MS0 gives CaMgHf2O6 (Imm2) an energy of formation of -3.42 eV/atom. LAK predicts that Sn2HfSiO6 (R3) (remark: doubtful: it includes the strain energy of another functional's geometry) has an energy of formation of -2.54 eV/atom. rev-vdW-DF2 predicts that Cu5Al (P-62m) (remark: doubtful: it includes the strain energy of another functional's geometry) has an energy of formation of -0.12 eV/atom. RPA@r2SCAN gives ZrAuZn2 (Fm-3m) an energy of formation of -0.31 eV/atom.